{"compound": "Ba2CuO2Cl", "space_group": "R-3m", "system": "+0.5% uniaxial strain along [0001]", "method": "PET-MAD-S 1.6 (machine-learned potential)", "remark": "without LO-TO splitting", "highest Γ-point phonon frequency [cm^-1]": 650}
{"compound": "L21 HfPd2Al", "method": "r²SCAN", "density of states within about 0.2 eV of the Fermi energy [states/eV per atom]": 0.552, "average vF [10⁵ m/s]": 4.969}
{"compound": "RbO3F", "space_group": "R3m", "method": "GW (G0W0 from PBEsol)", "theoretical band gap [eV]": 5.50}
{"compound": "delafossite copper(I) gallium oxide", "space_group": "R-3m", "method": "GGA-PBEsol", "remark": "doubtful", "harmonic average of the effective mass of holes over crystal directions [m_0]": 1.562}
{"compound": "InAl2P2As", "space_group": "I-4m2", "method": "GGA-PBEsol", "harmonic average of the effective mass of holes over crystal directions [m_0]": 0.240, "Hill shear modulus [GPa]": 38.76, "Young's modulus (Voigt–Reuss–Hill average) [GPa]": 99.21, "elastic stiffness constant C11 [GPa]": 135.5, "elastic stiffness constant C12 [GPa]": 33.16}
{"compound": "zirconium vanadium boride (ZrVB2)", "space_group": "P4/mmm", "method": "SevenNet-l3i5 (machine-learned potential)", "elastic stiffness constant C44 [GPa]": 53.72, "Poisson's ratio νH in the Hill approximation": 0.233, "vL (polycrystal) [km s⁻¹]": 7.468, "transverse elastic wave velocity in the polycrystal [km s⁻¹]": 4.406, "Debye temperature (elastic) [K]": 623.6}
{"compound": "2H-aluminium nitride", "system": "+4.5% biaxial strain parallel to (0001), zero out-of-plane strain", "method": "GGA-PBEsol", "average electron effective mass [m_0]": 0.26}
{"compound": "AlB2-type yttrium diboride", "space_group": "P6/mmm", "system": "pressure: 8 GPa", "method": "GGA-PBEsol", "remark": "without LO-TO splitting", "highest Γ-point phonon frequency [cm^-1]": 675}
{"compound": "Al2ScInN4", "space_group": "P4mm", "method": "HSEsol", "theoretical minimum direct band gap [eV]": 1.839}
{"compound": "tantalum niobium carbide (Ta3NbC4)", "space_group": "P4/mmm", "method": "PET-OMAD-S (machine-learned potential)", "compression modulus [GPa]": 299}
{"compound": "thallium copper selenide (TlCu2Se2)", "space_group": "I4/mmm", "method": "PET-OMAD-S (machine-learned potential)", "lowest q = 0 optical phonon frequency ν_opt (minus sign if imaginary) [cm^-1]": 37.95}
{"compound": "antifluorite K2PtCl6", "space_group": "Fm-3m", "method": "GGA-PBEsol", "compression modulus [GPa]": 16}